ωB97M-V//r2SCAN+rVV10 gives the reaction NH2* + aniline → NHPh* + NH3 on aminated (001) surface of monoclinic HfO2 with bridging NH2 and OH densities of 3.8 and 3.8 nm⁻², respectively (slab cell with a surface area of 1.06 nm²) (remark: r2SCAN+rVV10 missed its lab check on barriers; the slab has a lower form) a surface reaction barrier starting from the adsorbed state of 1.07 eV and a transition-state level, with the zero of energy at the separated reactants of -0.04 eV.
transition-state theory on ωB97M-V//r2SCAN+rVV10 predicts that the reaction N-H* + Hf(NO3)4 → N-Hf(NO3)3* + HNO3 on a-Si3N4 with an areal density of 4.3 per nm² for NH2 and 4.3 per nm² for NH (10 Pa gas pressure, 1.16 nm² cell) (remark: not checked against measurements; its edge-sharing tetrahedra may be unusually reactive; one patch of a glass that a learned potential made; the slab has a lower form) has an Arrhenius activation energy of the gaseous product's desorption step, 250 °C of 0.45 eV and a 250 °C desorption rate constant of the gaseous product, as log10(k/s⁻¹) of 12.6.
r²SCAN predicts that Al_La in hexagonal lanthanum oxide (total magnetic moment 0 μB for q = 0 and 1 μB for q = -1) has a ΔQ (0/-1) of 2.69 amu^½ Å and a peak atomic displacement for the 0/-1 charge-state pair of 0.14 Å.
r²SCAN predicts that the V_Ga-H_i complex in wurtzite gallium nitride (net charge -2 e) has a N Bader charge (one atom, 1.5 Å from the defect center) of -1.55 e, a q_Bader(N) averaged over 3 atoms 2.3 Å from the defect center of -1.59 e, a q_Bader(Ga) averaged over 3 atoms 2.8 Å from the defect center of 1.62 e, a Ga Bader charge (one atom, 3.1 Å from the defect center) of 1.60 e, a N Bader charge (one atom, 3.1 Å from the defect center) of -1.61 e and a q_Bader(Ga) averaged over 3 atoms 3.2 Å from the defect center of 1.60 e.
r2SCAN+rVV10 predicts that free-standing monolayer 1H-MoS2 with one Nb_Mo substitutional defect and one adsorbed Rh atom (remark: this method missed its lab check) has an adsorption energy at the most stable site, relative to the isolated atom (positive = bound) of 3.87 eV, a penetration transition-state energy vs. free atom of 0.23 eV, a most favourable site energy per Rh atom relative to bulk Rh of 1.92 eV, a relative energy of the pass-through transition state (zero: Rh atom in its bulk) of 6.02 eV, an energy at the global minimum site vs. adatom on the pristine sheet of -0.88 eV and an energy at the through-sheet saddle point with respect to an adatom on the defect-free sheet of 3.21 eV.
r2SCAN+rVV10 gives the reaction SiH3Cl(g) → SiH3* + Cl* (dissociative adsorption) at the two atoms of one dimer (bare Ge and bare Ge) on otherwise H-terminated Si(001)-(2×1) (lateral cell area of 2.36 nm²) a Si–Ge distance for the bond formed in the reaction, in the product of 2.38 Å and a Cl–Ge distance for the bond formed in the reaction, in the product of 2.19 Å.
r2SCAN+rVV10 gives polar orthorhombic (Pca21) ZrO2 with Ge on 6.25% of the cation sites ((111)-oriented film, ε = +1% (biaxial), one Zr30Ge2O64 special quasirandom structure, monodomain, x1 along the long cell axis, x3 along P referenced to fluorite) (remark: not checked against measurements) an elastic constant C11 of 277 GPa, an elastic constant C22 of 365 GPa, an elastic constant C33 of 373 GPa, an elastic constant C23 of 127 GPa, an elastic constant C13 of 83 GPa and an elastic constant C12 of 106 GPa.
rev-vdW-DF2 predicts that the reaction Si(CH3)2(OH)* → Si(CH3)2* + OH* on Ru(0001) has a Si-O bond length in the transition state (breaking bond) of 2.35 Å, an abs(ν_imag) at the TS, rigid slab of 106 cm-1, a q_Bader(ads) at the TS of -0.02 e and a ZPE(TS) − ZPE(reactant state) of -0.05 eV.
LDA on rescaled PBEsol geometries gives the step running along the [1-10] direction on the (110) facet of molybdenum disilicide (C11b structure, unreconstructed, one layer high, from the vicinal (2 2 -1) surface with terraces 15.6 Å wide, second lowest-energy edge termination in PBEsol at midway chemical potentials, whose least coordinated atom is Si with 5 neighbours, stoichiometric) (remark: the same calculation in r2SCAN+rVV10 missed its lab check) a step energy per repeat unit along the edge of 785 meV and a step energy per unit length of 174.6 meV/Å.
rev-vdW-DF2 predicts that the formation of Ta(NH2)* and HF* from Ta(NH2)F* and H* on the nitrogen-terminated (10-11) facet of ε-TaN (remark: freeing the products takes more than this barrier; a much lower path may exist; a reactant or product has no intact minimum) has a Ta-F bond length in the transition state (breaking bond) of 3.51 Å, a F–H distance in the transition state, forming bond of 0.99 Å, an abs(ν_imag) at the TS, rigid slab of 61 cm-1, a q_Bader(ads) at the TS of 0.83 e and a ZPE(TS) − ZPE(reactant state) of -0.01 eV.
PBEsol + Boltzmann transport with a constant mean free path predicts that Sr2Au6Ga3 (space group #167) (r2SCAN-optimized geometry) (remark: the same calculation in r2SCAN missed its lab check) has an ordinary low-field Hall coefficient RH for B ∥ a at 295 K (negative for electrons) of -7.13 ×10⁻¹⁰ m³/C, an ordinary Hall coefficient R0 in the low-field limit (T = 295 K, H ∥ c, negative for electrons) of -3.36 ×10⁻¹⁰ m³/C and a low-field ordinary Hall constant at 295 K, averaged over field directions (positive if hole-like) of -5.88 ×10⁻¹⁰ m³/C.
r²SCAN gives an In atom (bonded to 6 O; 2.81 Å from the defect) at interstitial H (charge -1; as a hydroxyl; nearest metals Ga at 2.4 Å, In at 2.5 Å, In at 2.8 Å, In at 3.2 Å and Zn at 3.3 Å) in amorphous phase of InGaZnO4 (3 K/ps quench) (remark: such values missed their lab check, which had only other elements; a learned potential made the glass; it may ionize in a larger cell; metals trap two of the electrons, and in HSE06 such forms are almost never as stable as charge +1; includes a lasting rearrangement of the glass) a C_Q(¹¹⁵In) of 174 MHz and a quadrupole asymmetry parameter η of 0.81.
HSE06 ΔSCF gives an Al atom (bonded to 1 H at 1.69 Å and 4 O at 1.84 to 1.92 Å; bonded to the added H; 3.6 Å into the amorphous Al2O3 from the interface) at interstitial H (charge -1; 2.3 Å into the amorphous Al2O3 from the interface) in a stack of o-phase Hf0.5Zr0.5O2(100) on an amorphous Al2O3 layer (remark: atoms' shifts narrowly missed their lab check; one small model of the interface; the alloy is an ordered stand-in; includes a wider rearrangement of the stack; atoms move off their sites; the frozen core made Al's shifts 12% off in test molecules) an Al 2p BE shift (reference: mean peak position inside the amorphous Al2O3, defect absent) of -0.51 eV.
r²SCAN predicts that an O atom (bonded to 3 In and 1 Zn; 2.83 Å from the defect) at interstitial H (charge -1; as H on metal; nearest metals Zn at 1.8 Å, In at 1.8 Å, In at 2.8 Å, Ga at 2.9 Å and In at 3.0 Å) in non-crystalline In–Ga–Zn oxide with [In]:[Ga]:[Zn] = 4:1:1 (remark: such values missed their lab check; a learned potential made the glass; usually not the lowest form at this charge) has a ¹⁷O quadrupole coupling constant (C_Q) of 2.30 MHz and a quadrupole asymmetry parameter η of 0.17.
HSE gives V_O in a-In-Zn-O (In:Zn = 1:2) (model 6 (156 atoms/cell), Fermi level at EC, reservoir ½O2) (remark: a learned potential made the glass; not checked against measurements) an E_form (q = +2, most stable site) of 2.03 eV and an E_form (q = 0, most stable site) of 2.83 eV.
r2SCAN+rVV10//rev-vdW-DF2 gives CH3C/Co(0001) (lateral cell area: 0.85 nm²) (remark: not checked against measurements; its magnetic state may differ from rev-vdW-DF2's) an E_form per adsorbate (mean, 3.5 nm⁻², reference states CH4(g), H2(g)) of 1.79 eV, an E_form per adsorbate (mean, 4.7 nm⁻², reference states CH4(g), H2(g)) of 1.77 eV, an E_form per adsorbate (mean, 5.9 nm⁻², reference states CH4(g), H2(g)) of 1.81 eV, an E_form per adsorbate (mean, 7.1 nm⁻², reference states CH4(g), H2(g)) of 1.83 eV, an E_form per adsorbate (mean, 8.2 nm⁻², reference states CH4(g), H2(g)) of 1.87 eV and an E_form per adsorbate (mean, 9.4 nm⁻², reference states CH4(g), H2(g)) of 2.01 eV.
r2SCAN + T-matrix and Boltzmann transport predicts that O on As's site in zinc-blende AlAs (space group F-43m) (charge -1, O relaxed off the site, no free-carrier scattering, 1e20 defects/cm³) (remark: this method missed its lab check on dopants that give free carriers; the defect's scattering is probably a little low) has a κL at 200 K of 41.6 W/mK, a κL at 400 K of 25.9 W/mK and a κL at 600 K of 19.5 W/mK.
r2SCAN+SOC + Boltzmann transport with a constant relaxation time predicts that Li3Pd (space group Fm-3m) (r2SCAN structure) (remark: the same calculation in r2SCAN missed its lab check on Hall coefficients for a constant mean free path) has an ordinary RH (295 K, B → 0) of 0.426 ×10⁻¹⁰ m³/C.
r2SCAN on r2SCAN+rVV10 geometries predicts that a C atom (bonded to 3 H and Al; one of 2 alike) of intact adsorbed AlMe2F on (0001)-oriented α-Al2O3 with its surface hydroxylated to 15.3 bridging OH per nm² (coverage = 0.73/nm2) has a ground-state partial charge on C from Bader analysis of -0.69 e, a Bader charge of C with the core hole (hole charge included) of -1.35 e, a change in adsorbate Bader electron population from the ground state to the core-hole state (overestimates electron transfer) of 0.08 and a range of initial-state C 1s core-level shifts among like atoms (max − min) of 0.16 eV.
HSE06-D3(BJ)//r2SCAN+rVV10 predicts that the reaction O-WCl4* + H2O → O-WCl3(OH)* + HCl (co-reactant's ligand exchange; following O-H* + WCl5 → O-WCl4* + HCl; the grafted W is bonded to one O and one OH of the surface) on SiO2(101) surface (α-cristobalite) bearing 4.9 OH/nm² as single silanols (lateral cell area of 1.63 nm²) (remark: not checked against measurements) has a pre-reaction adsorption energy, negative when bound of -1.35 eV, a reaction energy from separated reactants to separated products of 0.13 eV, a reaction energy at the most stable site found, from separated reactants to separated products of -0.13 eV, an E(adsorbed products) − E(separated reactants), before desorption of -0.21 eV and a product desorption energy of 0.34 eV.
ωB97M-V/SMD//B3LYP-D4 predicts that the third transition state for H3PO4-assisted hydrolysis of the Si–N bond in the silicon nitride cluster model Si(NH2)(OH)2-NHSiH3 in aqueous solution (3 further explicit waters, etchant at 1 mol/L, associative path; at this point: H transfer) has a WBI of the Si–N bond to the leaving group of 0.61, an IAO-derived charge of the silicon center of 1.82 e and an intrinsic atomic orbital (IAO) charge of the departing nitrogen of -1.08 e.
r2SCAN+rVV10 on rescaled r2SCAN geometries predicts that the bound B–vacancy pair, with the vacancy on the Si site, in trinickel silicide (space group #221) (12-fold Ni-coordinated B, relative to the defect-free host, chemical potentials of α-rhombohedral B and pure Si) (remark: not checked against measurements) has an E_sol (no ZPE) of 2.48 eV.
transition-state theory on optB88-vdW//r2SCAN+rVV10 (no better than guessing on published processes) predicts that the initial uptake of (1,3-cyclohexadiene)(p-cymene)ruthenium with no inhibitor on clean (001) surface of C54-phase TiSi2 compared with an amorphous SiO2 surface bearing 4.1 OH/nm² (10 Pa precursor partial pressure) (remark: r2SCAN+rVV10 missed its lab check on sticking probabilities; first steps on ideal surfaces, not a film's selectivity; one patch of a glass that a learned potential made; the limits are for a further step that takes 1 s or no time; the slab has a lower form; this approach missed its lab check on selectivity; uptake on SiO2 may be too low; uptake on TiSi2(001) may be too high) has a lower limit of log10 of the uptake rate on TiSi2(001) over that on SiO2 at 150 °C of 0.0, a lower limit of log10 of the uptake rate on TiSi2(001) over that on SiO2 at 250 °C of 0.0, a lower limit of log10 of the uptake rate on TiSi2(001) over that on SiO2 at 350 °C of 0.4, an upper limit of the common logarithm of the ratio of the uptake rate on the (001) surface of TiSi2 to that on SiO2 at 150 °C of 4.1, an upper limit of the common logarithm of the ratio of the uptake rate on the (001) surface of TiSi2 to that on SiO2 at 250 °C of 7.2 and an upper limit of the common logarithm of the ratio of the uptake rate on the (001) surface of TiSi2 to that on SiO2 at 350 °C of 8.7.
GGA-PBEsol predicts that In_3/AlN(10-10) (clean surface) (most favorable adsorption geometry found, cluster unreacted with the surface) (remark: the same calculation in r2SCAN+rVV10 missed its lab check) has an energy gain per atom on clustering of isolated adatoms (positive if clustering is favourable) of 0.38 eV, an E_(N−1) + E1 − EN (adsorbed clusters and isolated adatom) of 0.68 eV and a mean adsorption energy per atom relative to free atoms (positive = exothermic) of 2.43 eV.